Computed values

Q: What does rev-vdW-DF2 give for the band of the Si-H stretch of SiH bonded to three Si (4 modes per cell) at the reacting site before the step Si-H* + SiCl4 → Si-SiCl3* + HCl on H-passivated Si(100)-2×1 surface made up of H–Si–Si–H dimers (1.2 nm² cell) (remark: not checked against measurements)?
A: The IIR per cell (E ⊥ surface) is 69 km/mol.

Task: estimate the PBEsol result for the band of the bend of CH bonded to two C and Hf (mixed with the C-C stretch of CH bonded to two C and Hf; the 4th highest in wavenumber of 6 such; 2 modes per cell) at the reacting site after the step O-H* + O-Hf(C5H5)(NMe2)2* → (O)2Hf(C5H5)(NMe2)* + HNMe2 (earlier: HfCp(NMe2)3 binds at O-H and loses NMe2 as HNMe2) on OH-terminated amorphous SiO2 (4.1 OH nm⁻²) (1.5 nm² cell) (remark: not checked against measurements; one small patch, and a learned potential made the glass; the product may have lower forms).
Answer: IIR per cell (E ⊥ surface) 35 km/mol

Task: estimate the r2SCAN+rVV10 result for the band of the symmetric N-H stretch of weakly hydrogen-bonded NH2 bonded to Al (6 modes per cell) on (3 NH2 + NH3)/AlN(0001) with one adsorbate atop every surface Al (1.0 nm² cell) (remark: not checked against measurements; the slab has an unscreened polarization field).
Answer: IIR per cell (E ⊥ surface) 0.1 km/mol

Q: What does r2SCAN+rVV10 give for the band of the Ga-H stretch of GaH bonded to three N (9 modes per cell) on GaN(0001), with H on three in four of the top Ga atoms (1.0 nm² cell) (remark: not checked against measurements; the slab has an unscreened polarization field)?
A: The IIR per cell (E ⊥ surface) is 260 km/mol.

Task: estimate the r2SCAN+rVV10 result for the band of the O-H stretch of hydrogen-bonded OH bonded to two Ga (the highest in wavenumber of 4 such; 2 modes per cell) on hydroxylated β-Ga2O3(010) (5.8 terminal OH/nm², 5.8 bridging OH/nm²) (1.4 nm² cell) (remark: not checked against measurements; noisy force constants).
Answer: IIR per cell (E ⊥ surface) 61 km/mol

Task: estimate the r2SCAN+rVV10 result for the band of the bend of OH bonded to two Hf (the highest in wavenumber of 3 such; one mode per cell) at the reacting site before the step O-HfCl3* + H2O → O-HfCl2(OH)* + HCl (earlier: HfCl4 binds at O-H and loses Cl as HCl) on (-111) facet of monoclinic HfO2 hydroxylated to 2.3 terminal and 2.3 bridging OH sites per nm² (1.3 nm² cell) (remark: not checked against measurements).
Answer: IIR per cell (E ⊥ surface) 73 km/mol

Task: estimate the r2SCAN+rVV10 result for the band of the N-H stretch of hydrogen-bonded NH2 bonded to two Si (the higher in wavenumber of 2 such; one mode per cell) at the reacting site before the step N-MoCl4* + NH3 → N-MoCl3(NH2)* + HCl (earlier: MoCl5 binds at N-H and loses Cl as HCl; one surface proton had also moved) on β-phase Si3N4 (0001) surface with areal densities of 6.0 NH2/nm² and 6.0 NH/nm² (1.5 nm² cell) (remark: not checked against measurements).
Answer: IIR per cell (E ⊥ surface) 93 km/mol

Q: What does PBEsol give for the band of the bend of OH bonded to two Al (2 modes per cell) at the reacting site after the step O-H* + SiH2Cl2 → O-SiH2Cl* + HCl on hydroxylated α-Al2O3(0001), with 15.3 bridging OH per nm² (1.4 nm² cell) (remark: not checked against measurements; the product may have lower forms; less sure, as it couples to atoms that were held; rough, from few k-points)?
A: The IR band intensity per simulation cell (sum over both field directions parallel to the surface) is 390 km/mol.